Relaxed structures from a DFT study of an O vacancy holding one H in amorphous In-Al-Zn oxide (In:Al:Zn = 3:1:2)

They can include metastable forms and reference structures, such as a clean host or a free molecule. Learned potentials proposed many of the starting structures, and made any amorphous part.

A periodic cell (Al11HIn33O87Zn22, charge +1), relaxed in r2SCAN:
154
Lattice="12.4054 0 0 0 12.4054 0 0 0 12.4054" pbc="T T T"
Zn 10.985 7.539 0.004
O 6.933 12.334 0.045
Zn 0.87 6.064 0.076
O 2.588 7.202 0.121
O 8.36 9.488 0.064
O 5.205 9.72 0.181
O 1.837 4.46 0.296
In 3.947 5.687 0.408
In 7.74 1.837 0.52
O 8.248 4.044 0.537
In 10.334 4.451 0.66
O 11.761 9.285 0.667
O 3.736 0.248 0.788
Zn 0.866 2.787 0.914
In 6.696 8.32 0.864
In 9.906 10.263 1.136
Zn 10.559 1.081 1.269
O 11.435 2.782 1.339
In 5.476 11.52 1.273
O 12.064 6.485 1.49
In 3.239 8.895 1.473
In 3.972 2.32 1.597
O 7.708 6.5 1.563
O 4.792 7.455 1.703
O 6.12 2.397 1.79
O 0.896 11.47 1.864
O 4.277 4.381 2.066
In 6.739 4.536 2.123
O 1.98 1.954 2.249
O 8.968 1.807 2.325
O 9.966 8.358 2.437
O 10.269 11.851 2.452
In 12.248 8.357 2.633
O 9.991 5.262 2.651
Al 9.052 6.798 2.692
O 4.062 10.534 2.677
In 2.63 12.199 2.669
O 6.857 11.791 2.814
O 1.869 8.544 2.945
O 6.624 8.931 3.007
Zn 12 5.464 3.186
Zn 12.02 11.635 3.3
Zn 6.174 1.235 3.389
Al 5.443 7.654 3.365
O 4.225 1.054 3.473
Al 4.261 5.008 3.699
O 5.716 5.974 3.683
Zn 0.941 2.388 3.822
In 9.714 3.376 3.785
In 8.853 0.283 3.868
O 7.721 4.04 3.896
Al 6.953 10.42 3.929
O 11.99 3.736 3.99
O 2.672 5.581 4.13
O 11.716 9.852 4.165
O 12.333 6.974 4.347
O 8.629 7.229 4.344
O 0.306 0.636 4.418
O 8.622 10.629 4.431
Zn 2.218 7.429 4.486
O 4.344 8.15 4.678
In 9.81 9 4.662
O 2.244 11.256 4.666
O 7.216 1.115 4.923
O 4.688 3.856 4.972
In 3.994 10.224 4.974
O 9.989 1.649 5.053
Zn 4.072 2.017 5.111
O 5.953 10.607 5.352
O 2.149 2.432 5.452
Zn 6.621 4.118 5.467
Zn 0.652 10.115 5.541
O 10.012 4.414 5.836
Zn 11.481 0.803 5.939
Zn 11.969 3.994 5.91
In 2.672 4.585 5.982
In 8.877 6.129 6.041
In 1.807 0.317 6.098
O 1.506 8.464 6.19
Zn 5.276 7.163 6.297
O 6.778 5.901 6.418
O 10.314 7.924 6.404
In 12.231 7.096 6.457
O 12.402 11.572 6.734
O 4.821 1.575 6.847
O 0.777 5.229 6.768
O 3.702 6.216 6.822
In 6.918 1.152 6.936
O 11.9 2.417 7.078
O 7.542 3.27 7.132
In 9.655 2.717 7.163
Zn 6.466 10.229 7.232
O 3.285 10.847 7.179
O 8.36 9.791 7.265
O 8.928 0.755 7.494
O 5.142 8.734 7.558
O 2.989 3.655 7.83
In 2.787 8.877 7.88
Zn 1.27 2.642 8.025
O 1.79 0.772 8.113
Zn 9.15 8.246 8.071
Al 4.328 2.593 8.192
O 8.847 6.287 8.195
In 9.364 11.308 8.232
O 6.26 11.988 8.263
In 7.052 5.15 8.437
Zn 4.195 12.129 8.394
O 11.606 6.636 8.57
H 10.966 10.608 8.657
In 3.854 5.608 8.803
O 5.391 3.861 8.858
Zn 0.808 5.611 8.854
In 0.439 11.691 8.883
O 2.233 7.022 9.001
O 10.062 3.426 9.128
O 5.668 6.596 9.178
O 0.907 9.481 9.177
Al 5.59 8.33 9.259
O 4.071 1.465 9.466
Zn 11.668 8.372 9.562
O 11.346 0.675 9.742
O 1.124 3.888 9.65
In 10.095 5.573 9.845
O 6.873 9.397 9.803
O 9.707 8.504 9.955
O 4.012 8.847 10.003
O 8.747 11.783 10.173
In 11.822 2.651 10.336
Zn 8.601 2.919 10.321
O 7.943 4.812 10.373
In 6.663 12.205 10.381
O 4.54 11.597 10.521
O 3.562 4.892 10.741
O 1.427 11.838 10.732
O 6.924 2.045 10.785
In 1.959 8.192 10.754
Al 8.168 8.755 10.834
Al 10.099 0.205 10.919
In 5.457 3.536 10.946
O 0.072 7.336 11.116
In 3.028 0.729 11.165
Al 2.268 3.66 11.157
Al 4.128 10.086 11.246
O 11.365 4.453 11.253
O 1.267 2.131 11.459
O 7.215 7.362 11.458
O 9.592 1.722 11.689
O 3.774 2.675 11.902
O 9.608 6.264 11.941
Al 7.753 5.716 12.01
O 2.534 9.852 12.087
In 0.529 10.951 12.34
O 10.89 11.777 12.253
O 5.953 5.049 12.383

A periodic cell (Al11HIn33O87Zn22, charge +1), relaxed in HSE06:
154
Lattice="12.4054 0 0 0 12.4054 0 0 0 12.4054" pbc="T T T"
Zn 11.003 7.524 0.013
O 6.904 12.351 0.043
Zn 0.907 6.092 0.11
O 2.623 7.2 0.105
O 8.369 9.477 0.07
O 5.218 9.719 0.182
O 1.839 4.462 0.28
In 3.958 5.68 0.4
In 7.72 1.832 0.533
O 8.243 4.04 0.53
In 10.322 4.434 0.649
O 11.769 9.296 0.683
O 3.741 0.259 0.791
Zn 0.873 2.784 0.901
In 6.704 8.316 0.871
In 9.916 10.261 1.121
Zn 10.536 1.092 1.263
O 11.437 2.784 1.314
In 5.466 11.515 1.263
O 12.072 6.493 1.498
In 3.247 8.894 1.469
In 3.97 2.326 1.598
O 7.708 6.491 1.57
O 4.794 7.463 1.698
O 6.112 2.41 1.795
O 0.909 11.501 1.858
O 4.265 4.387 2.06
In 6.742 4.538 2.118
O 8.953 1.802 2.329
O 1.983 1.963 2.25
O 9.972 8.345 2.434
O 10.263 11.846 2.437
O 9.989 5.245 2.635
In 12.246 8.353 2.636
Al 9.06 6.785 2.688
O 4.051 10.535 2.669
In 2.644 12.204 2.667
O 6.838 11.777 2.802
O 1.865 8.529 2.914
O 6.623 8.921 3.006
Zn 11.982 5.463 3.194
Zn 12.02 11.629 3.286
Zn 6.166 1.22 3.386
Al 5.433 7.657 3.36
O 4.217 1.069 3.474
Al 4.256 5.009 3.693
O 5.707 5.977 3.674
Zn 0.931 2.377 3.824
In 9.697 3.373 3.793
In 8.849 0.273 3.86
O 7.713 4.034 3.884
Al 6.949 10.414 3.921
O 11.972 3.728 3.99
O 2.675 5.577 4.142
O 11.716 9.844 4.16
O 12.338 6.974 4.349
O 8.657 7.211 4.343
O 0.287 0.627 4.431
O 8.622 10.614 4.408
Zn 2.206 7.43 4.47
In 9.811 8.99 4.643
O 4.336 8.157 4.671
O 2.263 11.272 4.675
O 7.208 1.067 4.921
O 9.968 1.647 5.036
O 4.683 3.861 4.964
In 3.997 10.226 4.978
Zn 4.062 2.028 5.122
O 5.953 10.585 5.345
O 2.138 2.426 5.465
Zn 6.617 4.14 5.46
Zn 0.639 10.117 5.553
O 9.995 4.415 5.841
Zn 11.454 0.812 5.946
Zn 11.956 3.991 5.91
In 2.678 4.59 5.987
In 1.768 0.318 6.087
In 8.885 6.137 6.052
O 1.492 8.461 6.204
Zn 5.271 7.163 6.302
O 6.793 5.907 6.422
O 10.317 7.924 6.393
In 12.228 7.096 6.453
O 12.392 11.569 6.747
O 0.775 5.233 6.754
O 3.717 6.191 6.833
In 6.928 1.159 6.927
O 4.836 1.583 6.853
O 11.884 2.42 7.081
O 7.538 3.269 7.127
In 9.643 2.729 7.173
Zn 6.475 10.226 7.234
O 3.303 10.817 7.18
O 8.377 9.816 7.283
O 8.936 0.764 7.481
O 5.156 8.725 7.562
O 2.999 3.654 7.826
In 2.771 8.887 7.889
Zn 1.282 2.636 8.006
O 1.775 0.757 8.093
Zn 9.161 8.259 8.08
Al 4.334 2.593 8.198
O 8.846 6.29 8.196
In 9.35 11.331 8.25
O 6.272 12.005 8.269
In 7.052 5.152 8.436
Zn 4.207 12.127 8.382
O 11.604 6.633 8.573
H 10.964 10.658 8.683
Zn 0.817 5.616 8.841
In 3.863 5.607 8.807
O 5.397 3.856 8.87
In 0.437 11.7 8.897
O 2.25 7.029 9.002
O 10.049 3.424 9.128
O 5.668 6.587 9.18
O 0.921 9.487 9.183
Al 5.595 8.321 9.257
O 4.052 1.457 9.46
O 1.122 3.885 9.639
Zn 11.684 8.359 9.578
O 11.353 0.699 9.768
In 10.083 5.563 9.838
O 6.892 9.359 9.796
O 9.716 8.51 9.964
O 4.023 8.853 10.003
O 8.733 11.823 10.172
In 11.834 2.664 10.325
Zn 8.606 2.928 10.354
O 7.947 4.82 10.368
In 6.656 12.25 10.385
O 4.548 11.603 10.532
O 3.566 4.885 10.735
O 1.423 11.84 10.746
O 6.914 2.059 10.798
In 1.979 8.197 10.752
Al 8.174 8.736 10.842
Al 10.098 0.212 10.926
In 5.452 3.539 10.95
Al 2.272 3.658 11.15
O 0.102 7.351 11.131
In 3.029 0.728 11.168
O 11.33 4.435 11.238
Al 4.143 10.086 11.247
O 1.278 2.135 11.444
O 7.217 7.354 11.478
O 9.566 1.703 11.721
O 3.78 2.674 11.902
O 9.613 6.256 11.938
Al 7.759 5.711 12.011
O 2.548 9.845 12.088
O 10.892 11.759 12.237
O 5.952 5.041 12.381
In 0.532 10.957 12.351

A periodic cell (Al11In33O88Zn22), relaxed in r2SCAN:
154
Lattice="12.4054 0 0 0 12.4054 0 0 0 12.4054" pbc="T T T"
O 5.919 5.023 0.019
O 8.362 9.439 0.04
O 2.556 7.208 0.096
O 6.903 12.37 0.067
O 5.223 9.743 0.199
O 1.811 4.499 0.275
In 3.904 5.69 0.418
In 7.735 1.862 0.536
O 8.231 4.05 0.57
In 10.331 4.497 0.672
O 11.721 9.314 0.679
O 3.713 0.251 0.795
Zn 0.859 2.812 0.914
In 6.67 8.33 0.9
In 9.868 10.288 1.121
Zn 10.552 1.094 1.254
O 11.421 2.811 1.317
In 5.452 11.535 1.29
O 12.046 6.481 1.464
In 3.203 8.902 1.463
In 3.956 2.314 1.603
O 7.652 6.494 1.606
O 4.749 7.462 1.715
O 6.101 2.399 1.815
O 0.875 11.465 1.869
O 4.231 4.375 2.076
O 1.961 1.962 2.249
In 6.705 4.535 2.156
O 8.965 1.808 2.33
O 9.937 8.36 2.44
O 10.248 11.847 2.46
In 12.217 8.347 2.621
O 9.978 5.27 2.681
Al 9.03 6.799 2.689
O 4.043 10.533 2.685
In 2.602 12.195 2.677
O 6.841 11.781 2.827
O 1.84 8.525 2.927
O 6.591 8.929 3.023
Zn 12.005 5.462 3.17
Zn 11.999 11.628 3.306
Zn 6.158 1.226 3.401
Al 5.403 7.653 3.375
O 4.209 1.037 3.481
Al 4.225 4.991 3.712
O 5.67 5.97 3.693
Zn 0.931 2.372 3.837
In 9.707 3.371 3.789
In 8.851 0.28 3.874
O 7.708 4.038 3.916
Al 6.945 10.413 3.944
O 11.995 3.737 3.981
O 2.639 5.564 4.144
O 11.698 9.84 4.156
O 12.322 6.968 4.337
O 8.58 7.234 4.333
O 0.291 0.627 4.419
O 8.613 10.624 4.433
Zn 2.2 7.425 4.479
O 4.32 8.156 4.693
In 9.793 8.991 4.66
O 2.218 11.241 4.653
O 7.21 1.107 4.926
O 9.989 1.644 5.037
O 4.673 3.824 4.962
In 3.995 10.244 4.985
Zn 4.059 1.985 5.131
O 5.968 10.583 5.38
O 2.141 2.401 5.464
Zn 6.599 4.069 5.483
Zn 0.629 10.101 5.537
O 10 4.38 5.823
Zn 11.453 0.778 5.949
Zn 11.957 3.989 5.904
In 2.64 4.553 5.993
In 8.857 6.093 5.993
In 1.784 0.274 6.122
O 1.519 8.462 6.165
Zn 5.271 7.129 6.292
O 6.758 5.855 6.405
O 10.291 7.89 6.369
In 12.23 7.109 6.453
O 12.363 11.554 6.718
O 0.756 5.222 6.768
O 3.709 6.165 6.801
In 6.959 1.11 6.944
O 4.851 1.559 6.852
O 11.896 2.412 7.073
O 7.552 3.224 7.147
O 3.347 10.885 7.102
In 9.675 2.709 7.208
O 8.406 9.779 7.285
Zn 6.499 10.198 7.265
O 8.996 0.699 7.45
O 5.127 8.71 7.568
O 2.986 3.614 7.835
In 2.837 8.887 7.845
O 1.761 0.733 8.134
Zn 1.255 2.607 8.052
O 8.856 6.222 8.118
Zn 9.165 8.205 8.066
Al 4.34 2.571 8.193
In 9.391 11.274 8.308
O 6.278 11.975 8.279
In 7.074 5.11 8.431
Zn 4.209 12.122 8.379
O 11.653 6.773 8.549
In 3.86 5.576 8.789
O 5.399 3.837 8.859
Zn 0.789 5.651 8.853
In 0.393 11.635 8.915
O 2.274 6.968 9.001
O 10.049 3.506 9.139
O 5.685 6.551 9.146
O 1.248 9.51 9.125
O 11.079 10.408 9.132
Al 5.602 8.279 9.267
O 4.075 1.444 9.469
Zn 11.674 8.581 9.472
O 1.114 3.916 9.639
O 11.328 0.783 9.745
O 6.923 9.317 9.748
In 10.062 5.77 9.882
O 9.591 8.1 10.001
O 4.085 8.794 10.067
O 8.711 11.871 10.191
In 11.787 2.742 10.339
Zn 8.618 2.994 10.363
O 7.946 4.87 10.404
In 6.644 12.283 10.399
O 4.542 11.59 10.521
O 3.575 4.873 10.742
In 1.985 8.204 10.707
O 6.924 2.09 10.797
Al 8.121 8.631 10.846
O 1.377 11.875 10.771
Al 10.108 0.251 10.907
In 5.428 3.544 10.958
O 0.036 7.465 11.075
In 2.998 0.722 11.163
Al 2.252 3.671 11.151
O 11.363 4.581 11.245
Al 4.148 10.076 11.256
O 1.241 2.166 11.457
O 7.101 7.327 11.513
O 9.577 1.767 11.7
O 3.749 2.663 11.906
Al 7.713 5.708 12.066
O 9.552 6.287 12.075
O 2.547 9.872 12.088
In 0.495 10.954 12.344
O 10.862 11.841 12.284
Zn 0.809 6.094 12.397
Zn 10.953 7.589 12.37

A periodic cell (Al11HIn33O87Zn22, net moment 1 μB), relaxed in r2SCAN:
154
Lattice="12.4054 0 0 0 12.4054 0 0 0 12.4054" pbc="T T T"
O 5.971 5.147 0.029
Zn 0.799 6.059 0.005
Zn 10.995 7.606 0.1
O 8.453 9.479 0.051
In 0.556 10.992 0.09
O 2.502 7.235 0.162
O 5.265 9.785 0.167
O 1.778 4.463 0.251
In 3.936 5.789 0.397
In 7.716 1.864 0.457
O 8.271 4.116 0.524
In 10.361 4.502 0.62
O 3.749 0.297 0.759
O 11.808 9.326 0.819
Zn 0.844 2.793 0.928
In 6.713 8.38 0.883
Zn 10.531 1.124 1.244
In 9.936 10.292 1.207
In 5.479 11.586 1.235
O 11.402 2.826 1.328
In 3.958 2.428 1.538
O 12.074 6.47 1.51
In 3.165 8.931 1.534
O 7.709 6.559 1.634
O 6.173 2.555 1.743
O 4.763 7.541 1.697
O 4.135 4.462 2.013
O 1.008 11.477 2.014
In 6.818 4.599 2.175
O 8.923 1.837 2.331
O 1.938 1.983 2.305
O 9.939 8.375 2.465
O 10.35 11.913 2.473
O 9.955 5.231 2.655
Al 9.092 6.809 2.726
O 4.054 10.562 2.691
In 2.746 12.338 2.704
In 12.235 8.313 2.752
O 6.858 11.842 2.773
O 1.849 8.572 3.048
O 6.641 8.946 3.01
Zn 11.99 5.375 3.16
O 4.341 1.345 3.309
Zn 6.239 1.355 3.362
Al 5.436 7.68 3.351
Zn 12.062 11.563 3.396
O 5.683 5.98 3.615
Al 4.195 5.043 3.65
In 9.773 3.328 3.767
In 8.901 0.297 3.872
Al 6.992 10.46 3.871
Zn 0.976 2.225 3.989
O 12.028 3.637 3.952
O 7.758 4.174 4.091
O 2.688 5.752 4.18
O 11.685 9.839 4.234
O 11.956 6.89 4.345
O 8.663 10.631 4.342
O 8.694 7.198 4.428
Zn 2.322 7.591 4.635
O 0.389 0.411 4.679
O 4.394 8.222 4.697
In 9.787 8.975 4.706
O 3.127 12.146 4.82
O 7.274 1.192 4.905
O 4.528 3.839 4.892
O 10.072 1.609 5.024
In 4.116 10.326 4.974
Zn 3.822 1.862 5.128
O 6.084 10.653 5.337
Zn 6.36 3.818 5.531
O 2.032 2.646 5.614
In 8.476 5.647 5.734
O 10.088 4.35 5.793
Zn 12.046 3.876 5.878
In 2.697 4.699 5.996
Zn 11.482 0.789 6.09
Zn 12.245 9.815 6.144
O 1.298 8.368 6.197
In 1.67 11.871 6.212
Zn 5.274 7.228 6.343
O 6.47 5.717 6.4
In 12.067 6.908 6.424
O 10.722 8.507 6.563
O 4.965 1.791 6.757
O 0.761 5.18 6.78
In 6.946 1.111 6.935
O 3.544 6.54 6.927
O 7.572 3.307 7.115
O 3.308 10.578 7.124
O 11.536 11.456 7.126
O 11.878 2.406 7.163
In 9.671 2.742 7.188
Zn 6.606 10.238 7.185
O 8.485 9.842 7.308
O 8.919 0.793 7.534
O 5.411 8.745 7.583
Zn 1.446 2.449 7.692
O 3.101 3.761 7.826
O 8.837 6.243 7.813
In 2.682 8.588 7.794
Zn 9.181 8.155 7.891
O 1.593 0.497 7.982
In 9.623 11.347 8.137
Al 4.39 2.619 8.186
O 6.216 11.942 8.236
In 7.068 5.174 8.421
Zn 4.173 11.977 8.419
O 11.596 6.639 8.581
Zn 0.767 5.528 8.849
In 3.867 5.619 8.85
O 5.435 3.858 8.93
O 10.052 3.481 9.138
O 1.086 9.438 9.096
In 0.343 11.583 9.085
O 5.692 6.605 9.209
O 2.18 6.894 9.152
O 3.859 1.374 9.266
Al 5.631 8.352 9.297
Zn 11.629 8.468 9.526
H 11.14 10.246 9.46
O 1.199 3.811 9.585
O 11.325 0.698 9.76
In 10.065 5.74 9.837
O 9.565 8.135 9.866
O 6.867 9.496 9.945
O 4.055 8.782 10.053
O 8.878 11.666 10.094
In 11.868 2.713 10.211
Zn 8.62 3.001 10.329
O 8.04 4.986 10.342
In 6.76 11.748 10.332
O 4.512 11.55 10.47
O 3.589 4.917 10.799
In 1.933 8.228 10.769
O 1.412 11.822 10.845
Al 10.111 0.192 10.939
O 6.959 2.219 10.853
Al 8.202 8.699 10.852
In 5.484 3.641 11.023
In 3.026 0.732 11.127
Al 2.258 3.655 11.137
O 12.399 7.485 11.133
O 11.388 4.536 11.19
Al 4.126 10.056 11.262
O 1.253 2.125 11.471
O 7.18 7.392 11.497
O 9.566 1.686 11.716
O 3.779 2.66 11.823
Al 7.781 5.769 12.049
O 9.616 6.336 12.053
O 2.556 9.864 12.13
O 10.913 11.784 12.289
O 6.94 12.32 12.342

A periodic cell (Al11HIn33O87Zn22, net moment 1 μB), relaxed in HSE06:
154
Lattice="12.4054 0 0 0 12.4054 0 0 0 12.4054" pbc="T T T"
O 5.978 5.146 0.03
Zn 0.866 6.1 0.078
Zn 11.02 7.587 0.1
O 8.459 9.48 0.061
In 0.556 10.992 0.087
O 2.555 7.236 0.151
O 5.277 9.784 0.17
O 1.769 4.459 0.262
In 3.97 5.789 0.403
In 7.689 1.86 0.454
O 8.27 4.12 0.522
In 10.349 4.489 0.613
O 3.758 0.305 0.76
O 11.814 9.333 0.824
Zn 0.843 2.781 0.916
In 6.724 8.378 0.887
Zn 10.501 1.135 1.238
In 9.953 10.292 1.191
In 5.473 11.584 1.216
O 11.398 2.826 1.313
In 3.954 2.433 1.544
O 12.081 6.485 1.527
In 3.18 8.933 1.531
O 7.71 6.557 1.641
O 6.171 2.568 1.75
O 4.774 7.549 1.695
O 4.116 4.464 2.014
O 1.015 11.493 1.999
In 6.84 4.599 2.172
O 8.904 1.835 2.344
O 1.94 1.977 2.301
O 9.943 8.368 2.457
O 10.336 11.908 2.463
O 9.954 5.218 2.644
Al 9.102 6.8 2.717
O 4.048 10.561 2.678
In 2.752 12.339 2.696
In 12.235 8.313 2.754
O 6.841 11.829 2.753
O 1.849 8.549 3.014
O 6.646 8.937 3.005
Zn 11.967 5.377 3.174
O 4.334 1.35 3.31
Al 5.439 7.675 3.346
Zn 6.236 1.342 3.355
Zn 12.064 11.568 3.381
O 5.678 5.973 3.601
Al 4.192 5.038 3.651
In 9.758 3.32 3.777
In 8.898 0.291 3.872
Al 6.992 10.457 3.856
Zn 0.957 2.22 3.978
O 12.002 3.631 3.957
O 7.762 4.185 4.084
O 2.694 5.744 4.194
O 11.675 9.838 4.215
O 11.957 6.896 4.348
O 8.66 10.625 4.33
O 8.718 7.189 4.421
Zn 2.322 7.59 4.614
O 0.379 0.409 4.682
O 4.396 8.226 4.687
In 9.789 8.971 4.671
O 3.111 12.116 4.804
O 7.258 1.141 4.906
O 4.531 3.848 4.901
O 10.053 1.6 5.025
In 4.131 10.327 4.954
Zn 3.822 1.875 5.128
O 6.089 10.63 5.322
Zn 6.363 3.872 5.524
O 2.032 2.667 5.588
In 8.492 5.668 5.745
O 10.061 4.338 5.795
Zn 12.024 3.89 5.882
In 2.694 4.706 6.007
Zn 11.479 0.782 6.094
Zn 12.208 9.83 6.138
O 1.303 8.35 6.189
In 1.667 11.798 6.191
O 6.496 5.742 6.399
In 12.078 6.93 6.421
Zn 5.268 7.235 6.356
O 10.708 8.499 6.531
O 4.937 1.77 6.777
O 0.749 5.196 6.767
In 6.922 1.135 6.93
O 3.558 6.513 6.939
O 7.55 3.318 7.108
O 3.343 10.543 7.105
O 11.869 2.411 7.154
In 9.652 2.747 7.187
Zn 6.61 10.236 7.177
O 11.466 11.466 7.163
O 8.488 9.855 7.335
O 8.878 0.83 7.544
Zn 1.45 2.389 7.594
O 5.455 8.73 7.6
O 3.068 3.74 7.828
O 8.829 6.251 7.818
In 2.657 8.594 7.787
O 1.568 0.451 7.941
Zn 9.202 8.168 7.904
In 9.575 11.391 8.124
Al 4.363 2.612 8.198
O 6.23 11.946 8.239
In 7.062 5.175 8.419
Zn 4.191 11.967 8.423
O 11.587 6.651 8.583
Zn 0.771 5.552 8.845
O 5.412 3.859 8.929
In 3.865 5.612 8.86
O 10.038 3.477 9.116
O 2.203 6.906 9.143
O 1.116 9.431 9.103
In 0.326 11.587 9.099
O 5.689 6.592 9.213
O 3.834 1.36 9.268
Al 5.644 8.34 9.309
O 1.19 3.869 9.635
Zn 11.659 8.461 9.562
H 11.217 10.291 9.566
O 11.337 0.736 9.788
In 10.058 5.731 9.825
O 9.583 8.153 9.879
O 6.879 9.485 9.965
O 4.077 8.776 10.068
O 8.888 11.68 10.086
In 11.886 2.735 10.186
O 8.048 5.002 10.332
In 6.767 11.709 10.329
Zn 8.638 3.015 10.355
O 4.519 11.544 10.473
O 3.597 4.922 10.812
In 1.967 8.225 10.764
Al 10.121 0.195 10.943
O 6.96 2.266 10.876
Al 8.217 8.69 10.867
O 1.416 11.82 10.852
In 5.474 3.65 11.024
In 3.022 0.739 11.133
Al 2.256 3.669 11.15
O 11.307 4.498 11.171
O 0.042 7.48 11.153
Al 4.138 10.053 11.266
O 1.271 2.128 11.459
O 7.187 7.392 11.509
O 9.535 1.656 11.746
O 3.786 2.666 11.834
Al 7.792 5.768 12.047
O 9.62 6.336 12.059
O 2.569 9.854 12.132
O 10.92 11.774 12.282
O 6.911 12.332 12.317

A periodic cell (Al11HIn33O87Zn22, charge -1), relaxed in r2SCAN:
154
Lattice="12.4054 0 0 0 12.4054 0 0 0 12.4054" pbc="T T T"
O 5.987 5.151 0.022
Zn 0.849 6.084 0.042
Zn 11.011 7.596 0.078
O 8.448 9.495 0.051
In 0.556 10.992 0.065
O 2.534 7.248 0.161
O 5.269 9.803 0.211
O 1.8 4.471 0.296
In 7.718 1.873 0.445
In 3.97 5.808 0.407
O 8.269 4.118 0.524
In 10.357 4.492 0.614
O 3.734 0.296 0.759
O 11.807 9.323 0.793
Zn 0.837 2.787 0.906
In 6.725 8.394 0.894
Zn 10.531 1.116 1.244
In 9.943 10.292 1.203
O 11.402 2.818 1.333
In 5.473 11.616 1.257
In 3.96 2.432 1.528
O 12.079 6.472 1.512
In 3.173 8.946 1.538
O 7.698 6.562 1.634
O 6.185 2.549 1.738
O 4.775 7.55 1.709
O 4.189 4.465 2.013
O 1.006 11.466 1.999
In 6.812 4.6 2.168
O 8.93 1.839 2.348
O 1.944 1.993 2.284
O 9.924 8.374 2.437
O 10.332 11.909 2.478
O 9.944 5.23 2.641
Al 9.089 6.809 2.714
In 12.234 8.312 2.738
O 4.038 10.576 2.712
In 2.723 12.353 2.719
O 6.867 11.836 2.785
O 1.851 8.532 3.026
O 6.65 8.949 3.023
Zn 11.965 5.389 3.167
O 4.355 1.338 3.282
Zn 6.25 1.37 3.365
Al 5.445 7.683 3.364
Zn 12.06 11.564 3.392
O 5.684 5.984 3.635
Al 4.204 5.033 3.658
In 9.767 3.326 3.771
In 8.907 0.297 3.891
Zn 0.929 2.228 3.942
Al 7.005 10.46 3.888
O 11.998 3.653 3.954
O 7.758 4.18 4.08
O 2.687 5.731 4.16
O 11.669 9.826 4.187
O 11.873 6.909 4.342
O 8.688 7.202 4.416
O 8.671 10.632 4.371
O 0.341 0.464 4.621
Zn 2.358 7.578 4.621
O 4.403 8.233 4.705
In 9.802 8.963 4.692
O 3.118 12.203 4.844
O 7.264 1.178 4.915
O 4.537 3.819 4.889
In 4.116 10.361 4.968
O 10.044 1.614 5.086
Zn 3.797 1.824 5.113
O 6.087 10.644 5.347
O 2.021 2.679 5.533
Zn 6.358 3.859 5.519
In 8.494 5.664 5.738
O 10.084 4.351 5.787
Zn 12.04 3.878 5.886
In 2.684 4.69 5.996
Zn 11.51 0.75 6.103
Zn 12.274 9.837 6.112
O 1.358 8.254 6.186
In 1.626 11.654 6.154
Zn 5.275 7.225 6.338
O 6.498 5.745 6.394
In 12.08 6.928 6.421
O 10.743 8.547 6.561
O 4.909 1.761 6.765
O 0.745 5.183 6.78
In 6.885 1.137 6.94
O 3.599 6.434 6.912
O 7.548 3.342 7.093
O 3.424 10.557 7.119
O 11.893 2.397 7.165
In 9.655 2.73 7.157
Zn 6.534 10.211 7.211
O 11.362 11.502 7.224
O 8.42 9.812 7.321
Zn 1.478 2.307 7.494
O 8.809 0.868 7.633
O 5.385 8.691 7.633
O 3.015 3.683 7.825
O 8.852 6.251 7.818
In 2.715 8.606 7.768
O 1.62 0.413 7.896
Zn 9.21 8.168 7.898
In 9.48 11.387 8.105
Al 4.338 2.595 8.191
O 6.213 11.933 8.245
In 7.072 5.163 8.411
Zn 4.146 11.969 8.408
O 11.603 6.688 8.586
Zn 0.781 5.586 8.845
In 3.869 5.587 8.847
O 5.393 3.848 8.902
In 0.325 11.574 9.046
O 10.05 3.496 9.089
O 2.235 6.915 9.122
O 1.182 9.439 9.087
O 5.705 6.565 9.241
O 3.857 1.347 9.282
Al 5.645 8.312 9.348
Zn 11.661 8.496 9.563
O 1.204 3.954 9.696
H 11.292 10.205 9.693
O 11.347 0.736 9.778
In 10.065 5.745 9.819
O 9.563 8.135 9.874
O 6.869 9.496 9.955
In 11.913 2.747 10.134
O 4.102 8.746 10.14
O 8.891 11.652 10.111
Zn 8.649 2.995 10.31
O 8.043 4.983 10.338
In 6.752 11.754 10.337
O 4.519 11.544 10.484
O 6.968 2.234 10.833
O 3.615 4.936 10.821
In 1.973 8.232 10.752
O 1.402 11.829 10.82
Al 10.13 0.205 10.933
Al 8.208 8.708 10.856
In 5.492 3.651 11.007
In 3.014 0.733 11.13
O 0.04 7.458 11.136
Al 2.27 3.69 11.165
O 11.319 4.502 11.172
Al 4.144 10.062 11.291
O 1.277 2.143 11.458
O 7.179 7.402 11.501
O 9.546 1.682 11.715
O 3.797 2.668 11.823
Al 7.786 5.774 12.043
O 9.614 6.343 12.059
O 2.562 9.879 12.139
O 10.915 11.809 12.305
O 6.925 12.337 12.345
